First-principles data

LiRuO3 (R3c) / r2SCAN / total magnetic moment per atom: 0.00 Bohr magnetons per atom
Li2CuSb (F-43m) / r2SCAN / total magnetic moment per atom: 0.00 Bohr magnetons per atom
Lu3Pt3AlSi2 (P-62m) / PBE / total magnetic moment per atom: 0.00 Bohr magnetons per atom
beta-pyrochlore RbOs2O6 / r2SCAN+rVV10 / total magnetic moment per atom: 0.00 Bohr magnetons per atom
AgCoCl3 (C222_1) / r2SCAN+rVV10 / total magnetic moment per atom: 0.00 Bohr magnetons per atom
Ba3As2S8 (C2) / r2SCAN / total magnetic moment per atom: 0.00 Bohr magnetons per atom
Li2MgSiO4 (Pc) / PBEsol / total magnetic moment per atom: 0.00 Bohr magnetons per atom
CsAs2F7 (P-1) / r2SCAN / total magnetic moment per atom: 0.00 Bohr magnetons per atom
Hg2SnF6 (P-1) / r2SCAN / total magnetic moment per atom: 0.00 Bohr magnetons per atom
LuSeCl (Pmmn) / r2SCAN / total magnetic moment per atom: 0.00 Bohr magnetons per atom
rock-salt CaS (Fm-3m) / r2SCAN+rVV10 / total magnetic moment per atom: 0.00 Bohr magnetons per atom
GaNb4Se8 (F-43m) / PBE / total magnetic moment per atom: 0.00 Bohr magnetons per atom
NbRh (P2/m) / r2SCAN / total magnetic moment per atom: 0.00 Bohr magnetons per atom
Sr2FeRhO6 (R-3m) / r2SCAN / total magnetic moment per atom: 0.50 Bohr magnetons per atom
Ba6Ho3AlO12 (R-3) / HSE06 (remark: 4f moments left out) / total magnetic moment per atom: 0.00 Bohr magnetons per atom
IrS2 (P-3m1) / r2SCAN / total magnetic moment per atom: 0.00 Bohr magnetons per atom
magnesium metastannate (R3c) / vdW-DF-cx / total magnetic moment per atom: 0.00 Bohr magnetons per atom
Na4Fe3As4 (P-42m) / PBE / total magnetic moment per atom: 0.16 Bohr magnetons per atom
HfIrSe4 (P2/m) / r2SCAN / total magnetic moment per atom: 0.00 Bohr magnetons per atom
CsBiBr6 (R-3) / r2SCAN+rVV10 / total magnetic moment per atom: 0.00 Bohr magnetons per atom
CaCoNi4 (P6/mmm) / r2SCAN / total magnetic moment per atom: 0.64 Bohr magnetons per atom
Na2SiO3 (Cmc21) / PBE0 / total magnetic moment per atom: 0.00 Bohr magnetons per atom
Mg2Ru5Sn2Sb (C2/m) / r2SCAN / total magnetic moment per atom: 0.00 Bohr magnetons per atom
Rb5Mn6F17 (Cmmm) / r2SCAN+U / total magnetic moment per atom: 0.00 Bohr magnetons per atom